Within ωB97X-D3(BJ), gaseous SbMe2(NHtBu) (name: (tert-butylamido)dimethylantimony) is found to have a zero-point energy of 5.761 eV. Within ωB97X-D3(BJ), gaseous NbF5(OMe2)⁻ (doublet, anion of: (dimethyl ether)pentafluoroniobium) is found to have a zero-point energy of 2.504 eV. gaseous InCp3⁻ (doublet, rearranged, anion of: tris(cyclopentadienyl)indium) was studied in ωB97X-D3(BJ), where its zero-point energy equals 6.739 eV. gaseous SbCl2(NEt2)⁻ (doublet, anion of: dichloro(diethylamido)antimony) was studied in ωB97X-D3(BJ), where its zero-point energy equals 3.830 eV.